WMoSe2Te2 in Imm2, +3% uniaxial strain along [001] | PBE+D3(BJ) | volume 22.5 Å³/atom
rock-salt InN in Fm-3m, -0.8% uniaxial strain along [001] | MACE-MPA-0 (machine-learned potential) | energy relative to the unstrained cell 0.542 meV/atom | uniaxial stress, positive in tension -1.689 GPa